First-principles data

Ba2Pt9Si5Sb (space group C2) was studied in DFT-PBEsol, where its volume equals 19.9 Å³/atom.

Mn15Ni47BeB (space group Imm2) was studied in DFT-PBEsol, where its volume equals 10.6 Å³/atom.